Computed values

Formula & Symmetry & Method & Result \\
\hline
Ra$_3$Ti$_3$O$_8$ & P-1, #2 & r²SCAN+U & ΔE to next VB (same spin) 0.74 eV \\
Cs3Ce3PaSe8 & R-3m & r²SCAN+rVV10 & ΔE to next VB (same spin) 1.79 eV; absolute energy difference between the majority- and minority-spin VBMs 0.21 eV \\